Simulation summary

Formula & Space group & Case & Method & Remark & Result \\
\hline
trigonal Pt$_{7}$Ni$_{2}$ & P$\bar{3}$1m, No. 162 & (10$\bar{1}$0) face, NiPt$_{2}$ termination above 3 Pt & DFT (r2SCAN) & - & tensile surface stress τ averaged over in-plane directions 1.3 N/m \\
tetragonal CuZr$_{3}$ & P4/mmm, No. 123 & (110) face, CuZr3 termination above CuZr3 & DFT (r2SCAN) & - & surface energy γ 1.72 J/m2 \\
inverse spinel magnesium gallate & P4$_{1}$22, No. 91 & hydrogen interstitial & DD-RSH-CAM & - & transition level (-/+) above E$_{v}$ 5.60 eV; transition level (-/+) below E$_{c}$ 0.77 eV \\
monoclinic AuYCaTe$_{3}$ & P2$_{1}$/m, No. 11 & (10$\bar{1}$) face, Ca termination above Te & r²SCAN+rVV10 & - & surface energy γ 0.48 J/m2 \\
Cu$_{2}$Hg$_{0.25}$Co$_{0.75}$SnS$_{4}$ & I$\bar{4}$2m, No. 121 & randomly substituted solid solution & DFT (r2SCAN) & - & average Hg–S nearest-neighbor distance 2.54 Å; average Co–S nearest-neighbor distance 2.29 Å \\
h-tungsten(VI) oxide & P6/mmm, No. 191 & (10$\bar{1}$0) face, half a layer of WO termination above 2 O & DFT (r2SCAN) & - & vertical relaxation of surface tungsten (negative towards the centre of the slab) -0.95 Å; vertical relaxation of surface oxygen (negative towards the centre of the slab) 0.73 Å \\
cubic ordered Mg$_{0.25}$Cd$_{0.75}$S & P$\bar{4}$3m, No. 215 & (110) face, MgCdS$_{2}$ termination above Cd$_{2}$S$_{2}$, from the bulk band edges & hybrid DFT (HSE06) & - & EA 4.09 eV \\
monoclinic C$_{11}$H$_{10}$O$_{3}$ & P2$_{1}$, No. 4 & self-trapped hole polaron & r²SCAN+rVV10 & no self-trapped carrier was found & stabilisation energy of the self-trapped state 0.00 eV \\
hexagonal Al$_{3}$Hf$_{5}$N & P6$_{3}$/mcm, No. 193 & (0001) face, half a layer of Hf$_{2}$N termination above Hf$_{3}$Al$_{3}$ & DFT (r2SCAN) & - & WF 3.65 eV \\
MoS$_{2}$ (molybdenum disulphide) & - & cobalt interstitial migration, bulk 2H, 1+ charge state, unpaired electrons: 2 & RPA+ on HSE06's orbitals & The program warned of gap_may_close; this method missed its lab check & barrier height for (0 0 1) in-plane migration 0.39 eV \\
orthorhombic C$_{13}$H$_{11}$ClCuN$_{3}$ & Cmc2$_{1}$, No. 36 & hydrogen vacancy, Wyckoff position 8b at (0.1, 0.19, 0.55) & r²SCAN+rVV10 with HSE06 band edges & further charges may be stable & unpaired electron count at charge 0 1; unpaired electron count at charge -1 0.00 \\
tetragonal VNbCu$_{6}$Te$_{8}$ & P$\bar{4}$2m, No. 111 & hydrogen interstitial, optimal growth conditions for forming the defect & r²SCAN+rVV10 with HSE06 band edges & - & formation energy with the Fermi level at midgap 1.79 eV \\
rhombohedral ordered BaSe$_{0.5}$S$_{0.5}$ & R$\bar{3}$m, No. 166 & - & r²SCAN+rVV10 with HSE06 band edges & - & p-type pinning energy E$_{pin}$(p) − E$_{VBM}$ -0.26 eV; n-type Fermi-level limit below the conduction band edge -1.61 eV \\
monoclinic ordered Mg$_{0.5}$Cd$_{0.5}$Te$_{0.75}$Se$_{0.25}$ & C2, No. 5 & (100) face, Mg (out of MgCd) termination above TeSe, MgCd and 2 Te, from the bulk band edges & hybrid DFT (HSE06) & - & EA 4.82 eV \\
BaTaF7 & Pa-3 & Y on Ba's site, site 4b at 0.5 0.5 0.5 & r²SCAN with HSE06 band edges & further charges may be stable & unpaired electron count at charge +1 0.00; unpaired electron count at charge 0 1 \\
brannerite-type zinc metavanadate & - & holmium atom occupying a zinc lattice site & hybrid DFT (HSE06) & 4f levels left out & donor level (0/+) above E$_{v}$ 2.53 eV; donor level (0/+) below E$_{c}$ 1.29 eV \\